Hg1 Mg1 Se4 Te2 Zn4 (space group Cm)
functional: HSE06
remark: doubtful: it includes the strain energy of another functional's geometry
mixing enthalpy with respect to P31m MgZn₅Se₄Te₂ and P31m MgHg₅Se₄Te₂: 6.130 meV per atom